hexagonal In1 Mo3 Se3 (P6₃/m), uniaxial strain ∥ [112̄0]: +3%, transverse dimensions constant | LDA | elastic strain energy 2.611 meV per atom | σ_uniaxial (tensile > 0) 1.294 GPa
LaAgSTe (P21/c) | PBEsol+D3(BJ) | E_f -1.36 eV/atom